First-principles data

| Compound | Symmetry | Theory | Near-Fermi-level density of states (DOS, window half-width ≈ 0.2 eV) [states/eV per atom] | Average Fermi velocity [10⁵ m/s] | Arithmetic mean of the Voigt and Reuss shear moduli [GPa] | Young's modulus (Voigt–Reuss–Hill average) [GPa] | Elastic stiffness c11 [GPa] | Elastic stiffness c12 [GPa] |
|---|---|---|---|---|---|---|---|---|
| cubic MgPtAgIn | F-43m | PBEsol | 0.291 | 11.64 | 31.05 | 85.62 | 129.8 | 111.7 |